With CAM-B3LYP, we obtain for ZnInPS (R3m) a computed electronic band gap of 4.4 eV. With MS-PBEl, we obtain for Cu7Fe (Fm-3m) (remark: not the ground state) a magnetic moment of 0.3 Bohr magnetons per atom. With DFT (PBEsol), we obtain for Y2Co5As2 (P4/mmm) a softest optical mode frequency at q = 0 (negative if unstable) of 90.44 cm⁻¹. Calculations on IrRhNi2Al4 (R-3m) with PET-OMat-S (machine-learned potential) yield a bulk elastic modulus of 179 GPa.